First-principles data

The (001) facet of monoclinic Ge3S2Se (space group P21/m, monoclinic) (terminated by Se over Ge, from the bulk band edges) was studied in r²SCAN+rVV10, where its electron affinity (EA) equals 4.32 eV.